Calculated properties

According to RPBE, LiNbO3 (C2/m) (remark: doubtful: it includes the strain energy of another functional's geometry) has a ΔE (vs. R-3c phase) of -4.22 meV/atom.